Calculated properties

LDA gives orthorhombic CdPbMg2O4 (space group Pmm2) a hole effective mass mh* harmonically averaged over directions of 1.987 m₀.

PBEsol predicts that hexagonal promethium oxide (remark: 4f levels left out) has a hole effective mass mh* harmonically averaged over directions of 0.944 m₀.

HISS gives KAgMnCl6 (space group P312) a hole effective mass mh* harmonically averaged over directions of 3.886 m₀ and a maximum atom-resolved spin moment of 3.367 Bohr magnetons.

GLLB-SC gives rhombohedral COSe (space group R3m) ((10-10) biaxial strain, ε = +1.5%) (remark: doubtful) a hole effective mass mh* harmonically averaged over directions of 3.022 m₀.

PBEsol+D3(BJ) gives triclinic C34H20F4O2 (space group P-1) (P = 6 GPa) (remark: doubtful) a hole effective mass mh* harmonically averaged over directions of 1.504 m₀.

rVV10 predicts that triclinic C18H12N4 (space group P-1) ((001) biaxial strain, ε = +1.5%) (remark: doubtful) has a hole effective mass mh* harmonically averaged over directions of 0.801 m₀.

HSE06 predicts that BaGa2B2O7 (space group R32) (remark: doubtful) has a hole effective mass mh* harmonically averaged over directions of 7.676 m₀.

AK13 predicts that CdGa4P4Se (space group R3m) has a hole effective mass mh* harmonically averaged over directions of 0.355 m₀.

LDA gives SnPt2S3Se3 (space group P3m1) (-2.4% biaxial strain in the (0001) plane, other dimensions held) a hole effective mass mh* harmonically averaged over directions of 0.593 m₀.

PBEsol gives orthorhombic silver dicyanamide (space group Cmcm) (+2% [001] uniaxial strain, lateral dimensions fixed) (remark: doubtful) a hole effective mass mh* harmonically averaged over directions of 1.187 m₀.

LMBJ predicts that Mg2C3 (space group Pnnm) (+1% biaxial strain in the (001) plane) (remark: doubtful) has a hole effective mass mh* harmonically averaged over directions of 1.394 m₀.

r2SCAN gives orthorhombic Al4ZrGeS10 (space group Amm2) ((100) biaxial strain, ε = +0.5%) a hole effective mass mh* harmonically averaged over directions of 0.554 m₀, a total energy per atom referenced to zero strain of 0.385 meV atom⁻¹ and an average in-plane stress (tensile positive) of 0.638 GPa.